First-principles data

Formula & Case & Theory & Remark & (+1/0) charge transition level above the VBM of In0.5Ga0.5As [eV] \\
\hline
threefold-coordinated Ga with a dangling bond, bonded to two As and one O, near the interface of Al2O3 on the cation-terminated In0.5Ga0.5As(001) surface & 0.3 Å into the In0.5Ga0.5As from interface 2, the lower cation-terminated (001) face of In0.5Ga0.5As against Al2O3 & HISS & one site in one model; one charge is only metastable; the same calculation in HSE06 failed its lab check on Si and SiC & 1.40 \\